Computed values

formula	case	functional	remark	result
Si	iridium at a substitutional site, charge 0, spin 1/2, about C3v symmetry, nucleus: Si with 1 Ir at 2.31 Å and 3 Si at 2.35 to 2.39 Å, 2.31 Å from the atom with the most spin, mean of 3 alike	HSE06	-	spin density integrated over the atom's Voronoi cell 0.048 electrons; Np↑ − Np↓ in the atom's PAW sphere 0.004 electrons; Nd↑ − Nd↓ in the atom's PAW sphere 0.007 electrons
4H-SiC	pair made of carbon-site phosphorus and hydrogen in an interstitial position, 4H polytype, charge +1, spin 1/2, on the hexagonal site of C, about Cs symmetry, nucleus: Si with 3 C at 1.85 Å and 1 P at 2.15 Å, 2.48 Å from the atom with the most spin, mean of 2 alike	DD-PBE0 on HSE06 geometries	this charge is never the stable one	spin density integrated over the atom's Voronoi cell 0.015 electrons